Calculated properties

Calculations on the reaction Zr(cyclo[C(CH3)CHCCHCH])(CH3O)(MeCp)(CH3)* → Zr(CH3O)(MeCp)(CH3)* + cyclo[C(CH3)CHCCHCH]* on Al-terminated D023-ZrAl3(110) with rev-vdW-DF2 yield a Zr-C distance in the transition state (breaking bond) of 3.14 Å, a magnitude of the transition state's imaginary frequency (rigid slab) of 84 cm-1, a net Bader charge on the adsorbate in the transition state of -1.79 e and a zero-point correction to the forward barrier of -0.09 eV.